DFT results

We ran r2SCAN, against HSE06's band edges on an oxygen interstitial (O_i) in Sc2Se2S (C2/m, #12) and found that its acceptor ionization energy is 1.22 eV and its trap depth of the deepest defect level, relative to the nearest band edge is 0.31 eV. When the (11-20) ZnAlSbTe surface (R3m, #160) is calculated with r2SCAN+rVV10, the specific surface energy is 0.60 J m⁻². We ran HSE06 on Rb3Hg2Cl2F5 (I4/mmm, #139) and found that its computed minimum direct band gap is 4.08 eV and its computed E_gap with SO coupling is 2.92 eV. We ran r2SCAN on the (2 2 -1) VSiO3 surface (C2/c, #15) and found that its ionization potential (IP) is 4.17 eV. We ran r2SCANh on Mg16GeC7 (Fm-3m, #225) and found that its mean atomic volume is 14.2 Å^3/atom. We ran r2SCAN on Heusler YPd2In and found that its mean atomic volume is 19.2 Å^3/atom. We ran the study of a defect (r2SCAN, against HSE06's band edges) on a fluorine interstitial (F_i) in Ba2Y2O5 (C2/m, #12) and found that its defect formation energy (DFE) with E_F at the center of the band gap, under defect-favoring growth conditions is 0.44 eV and its F_i formation energy (E_F at midgap, elemental F reference) is -3.63 eV. When Sr2H3I (P-3m1, #164) is calculated with r2SCAN+rVV10, the shear modulus is 24 GPa and the Young's modulus E is 59 GPa.